Q: What does rev-vdW-DF2 give for CHCHCC* → CHCHC* + C* on Al-terminated Al3Ti(110)?
A: The breaking C–C bond length in the transition state is 2.14 Å, the magnitude of the imaginary frequency at the transition state in the rigid-slab approximation is 304 1/cm, the transition-state net Bader charge of the adsorbate is -4.77 e and the E_ZPE(TS) − E_ZPE(IS) is -0.06 eV.

Q: What does HSE06 give for ruthenium at the aluminum position (Ru_Al) in zincblende AlP?
A: The emission bandwidth at 300 K for electron capture by a center of charge +1 is 0.29 eV.

Task: estimate the ωB97M-V/C-PCM//B3LYP-D4 result for the cleavage of the Si–N bond of the silicon nitride cluster model Si(OH)3-NHSi(OH)3 by H3PO4 in aqueous solution (explicit solvation by 3 further H2O, 1 mol dm⁻³ etchant, by an associative mechanism) (remark: this method missed its lab check).
Answer: ΔG of the reactant complex vs. separated reactants (25 °C) 14.2 kJ/mol, activation free energy from the separated reactants to the first transition state (Si–O bond formation) at 25 °C 27.7 kJ/mol, ΔG(separated reactants → intermediate adduct) at 25 °C 12.5 kJ/mol, G_rel(TS2) at 25 °C (Si–N bond rupture, isolated reactants = 0) 35.1 kJ/mol and G_rel of the product complex (25 °C, reference: infinitely separated reactants) -56.2 kJ/mol

Q: What does PBEsol give for an Ir adatom on Cl-covered Ir(111) (θ = 0.25 ML) (remark: the same calculation in r2SCAN+rVV10 missed its lab check on metal adatoms; a lower site may have been missed; the adatom is metastable, as it's lower once it enters or rearranges the surface; the added element's arrangement is assumed)?
A: The adsorption energy relative to the free atom (negative = bound) is -6.946 eV.

Q: What does LC-ωPBE-D3(BJ)/SMD//B3LYP-D4 give for Si–O bond cleavage in Si(OH)F2-OSiH3 (SiO2 cluster model) by HF with HCl in aqueous solution (with 3 extra water molecules treated explicitly, 1 mol L⁻¹ preassembled etchant, via an associative pathway) (remark: this method missed its lab check)?
A: The ΔG of the reactant complex vs. separated reactants (25 °C) is 24.2 kJ/mol, the G_rel of the Si–F bond-forming, H-transfer transition state TS1 (25 °C, zero at separated reactants) is 52.7 kJ/mol, the ΔG(separated reactants → intermediate adduct) at 25 °C is 31.7 kJ/mol, the ΔG(TS2, Si–O cleavage + H transfer) vs. separated reactants at 25 °C is 51.1 kJ/mol and the G_rel of the product complex (25 °C, reference: infinitely separated reactants) is 25.0 kJ/mol.

Task: estimate the r2SCAN+rVV10 result for Mg dopant on the Al sublattice at the (11-20)-plane 180° domain wall in wurtzite AlN (armchair polarity-inversion boundary, defect charge -1, one per 107 Å² of interface, migration without kinks or bulging) (remark: not checked against measurements; uncorrected for its images' field, which can attract the wall).
Answer: barrier to the wall stepping through the defect in the more favourable direction 1.932 eV, domain-wall step barrier through the defect, harder direction 1.932 eV, maximum cumulative energy rise as the domain wall passes the defect, easier direction 2.083 eV and overall energy barrier for the domain wall to pass the defect, harder direction 2.083 eV

Task: estimate the ωB97M-V/C-PCM//B3LYP-D4 with no outer waters and a literature proton hydration energy result for the aqueous half-reaction [Cu(C6H5N3)(H2O)5]²⁺ + e⁻ ⇌ [Cu(C6H5N3)(H2O)2]⁺ + 3 H2O (ligand, in any protonation state: benzotriazole) (remark: the same calculation in ωB97M-V/SMD missed its lab check; a structure keeps a stray imaginary mode).
Answer: standard redox potential (vs. SHE) 1.03 V

Task: estimate the HSE06 result for a nitrogen self-interstitial (N_i) in zincblende BN (charge +1, spin 1, about D2d symmetry, nucleus: N with 1 N at 1.24 Å and 2 B at 1.49 Å, part of the defect and with the most spin, mean of 2 alike).
Answer: principal component of A(¹⁴N) with the smallest absolute value -0.84 MHz, nitrogen-14 hyperfine interaction tensor eigenvalue with the middle absolute value -10.3 MHz, ¹⁴N HFC tensor principal value of greatest magnitude 50.6 MHz and core-polarization contribution to the ¹⁴N isotropic hyperfine coupling constant -22.9 MHz

Q: What does ωB97X-D3(BJ) give for gaseous BH2(vinyl)⁺ (doublet, cation of: vinylborane)?
A: The zero point energy (ZPE) is 1.622 eV, the lowest harmonic vibrational frequency is 272 1/cm and the highest harmonic vibrational frequency is 3240 1/cm.

Q: What does r2SCAN + Boltzmann transport give for melt-quenched TiN thin film on Os2Al3-type Ru2Al3(110) (surface cell of 155 Å², layer of 44 atoms/nm², ensemble average over 2 samples) (remark: this method missed its lab check on pure metals; a learned potential made the layer; so thin a layer can crystallize, which makes the result depend on the cell)?
A: The 1 − p, with p the Fuchs specularity parameter (0 for specular reflection) is 0.785, the dρ/d(1/t) per surface in the thick-film limit, averaged over transport directions is 40.01 μΩ cm nm, the surface-scattering contribution to the resistivity–thickness product per surface, thick-film limit, current along [1-10] is 23.98 μΩ cm nm and the surface-scattering contribution to the resistivity–thickness product per surface, thick-film limit, current along [001] is 56.06 μΩ cm nm.

Task: estimate the B2GP-PLYP-D3(BJ)//ωB97X-D3(BJ) result for the gas-phase dissociative ionization e⁻ + SiI(OMe)2 → SiI(OMe) + OCH3⁺ (rearranged) + 2 e⁻ (remark: not checked against measurements).
Answer: minimum energy thermochemically required for the reaction at 0 K 10.15 eV

Task: estimate the optB88-vdW//rev-vdW-DF2 result for adsorbed CH3CH2CH2CH3 on Si-terminated tetragonal WSi2(112) (remark: the same calculation in rev-vdW-DF2 missed its lab check on binding energies).
Answer: ΔG of adsorption at 200 °C and a pressure of 10 Pa, harmonic adsorbate model 0.62 eV, ΔG of adsorption at 300 °C and a pressure of 10 Pa, harmonic adsorbate model 0.85 eV and ΔG of adsorption at 400 °C and a pressure of 10 Pa, harmonic adsorbate model 1.06 eV